Simulation summary

GaAl₅AsP₅ in Pmm2, No. 25 by r2SCAN (remark: doubtful: it includes the strain energy of another functional's geometry) => energy of mixing from GaAl5As6 and GaAl5P6 in the Pmm2 structure 4.749 meV/atom